Q: What does r2SCAN give for BaTiSeS₂ in #20?
A: The volume is 24 A^3/atom.